Simulation summary

Task: estimate the GLLB-SC result for Ge$_3$TiO$_8$ (Pmmm).
Answer: computed smallest direct gap 3.218 eV

Q: What does GW (G0W0@PBEsol) give for CN$_2$OS$_2$ (P2$_1$2$_1$2$_1$) (at 1 GPa)?
A: The computed smallest direct gap is 4.596 eV.

Task: estimate the r2SCAN result for In$_2$Al$_2$AsSb$_3$ (P3m1) (remark: doubtful: the gap is so narrow that the bands may be crossed or inverted).
Answer: computed smallest direct gap 0.114 eV

Task: estimate the HSE06 result for Cd2HgZnS4 (P-4m2).
Answer: computed smallest direct gap 1.775 eV

Task: estimate the vdW-DF2 result for palmierite-type Ba3Nb2O8 (R-3m).
Answer: computed smallest direct gap 4.484 eV

Task: estimate the GW (G0W0@HSE06) result for Rb$_2$ZnH$_4$ (I4/mmm).
Answer: computed smallest direct gap 4.203 eV

Q: What does B3PW91 give for MgCdSn$_2$Sb$_4$ (I$\bar{4}$)?
A: The computed smallest direct gap is 0.796 eV.

Q: What does HSE06 give for SnSi$_5$ (I$\bar{4}$m2)?
A: The computed smallest direct gap is 0.894 eV.

Q: What does rVV10 give for ordered SnSe$_{1.75}$S$_{0.25}$ (Cm) (remark: doubtful: the gap is so narrow that the bands may be crossed or inverted)?
A: The computed smallest direct gap is 0.378 eV.

Task: estimate the HSE06 result for MgZnGe$_2$As$_4$ (Pc).
Answer: computed smallest direct gap 1.211 eV

Task: estimate the r²SCAN+D3(BJ) result for CH3Cl (Cmc21) (at 1.5 GPa).
Answer: computed smallest direct gap 6.267 eV

Q: What does r2SCAN give for In$_3$GaAlAs$_5$ (Cm) (on the lattice of In3GaAlP5)?
A: The computed smallest direct gap is 1.219 eV.